When a C atom (bonded to 3 H and N; one of 3 alike) of intact adsorbed NMe3 on monoclinic ZrO₂(-111) hydroxylated to 4.5 bridged OH groups/nm² (coverage 0.75 × 10¹⁴ cm⁻²) is calculated with PBEsol ΔSCF on r²SCAN+rVV10 geometries (remark: not checked against measurements), the core-level C 1s binding-energy shift (relative to C bonded to 3 H and N in gaseous NMe3) is -1.06 eV.
When a C atom (bonded to H and 2 C; C-C 1.37 to 1.46 Å) of intact adsorbed Pt(MeCp)Me3 on bare cubic TaN(100), distorted (coverage 0.65 per nm²) is calculated with r²SCAN ΔSCF on r²SCAN+rVV10 geometries (remark: not checked against measurements; the thin slab distorts; the surface is metastable, as it has a lower form; partly dissociated, with a bond stretched by over 18%; the slab is probably too thin, so it may be 0.4 eV off), the core-level C 1s binding-energy shift (relative to C bonded to H, 2 C and Pt in gaseous Pt(MeCp)Me3, 1.43, 1.43 and 2.33 Å from its heavy neighbours, after adding the adsorbate-free surface's work function) is -2.36 eV, the initial-state part of the C 1s shift (relative to C bonded to H, 2 C and Pt in gaseous Pt(MeCp)Me3, 1.43, 1.43 and 2.33 Å from its heavy neighbours, after adding the adsorbate-free surface's work function) is -0.51 eV and the final-state (screening) part of the C 1s shift (relative to C bonded to H, 2 C and Pt in gaseous Pt(MeCp)Me3, 1.43, 1.43 and 2.33 Å from its heavy neighbours, after adding the adsorbate-free surface's work function) is -1.85 eV.